First-principles data

MACE-MPA-0+D3(BJ) (machine-learned potential) gives LaGaTe3 [#156] (remark: doubtful: it relaxed to a cell whose proportions differ from the given one's by over 8%; without LO-TO splitting) a highest optical phonon frequency at Γ of 206 cm-1.

SevenNet-0 (machine-learned potential) gives Pb3Si [#115] (remark: doubtful: it relaxed to a cell whose proportions differ from the given one's by over 8%; without LO-TO splitting) a highest optical phonon frequency at Γ of 223 cm-1.

MACE-MPA-0 (machine-learned potential) predicts that Ni2TlAl [#123] (remark: without LO-TO splitting) has a highest optical phonon frequency at Γ of 234 cm-1.

PET-MAD-S 1.6+D3(BJ) (machine-learned potential) gives Hf3Si3N8 [#174] (remark: without LO-TO splitting) a highest optical phonon frequency at Γ of 992 cm-1.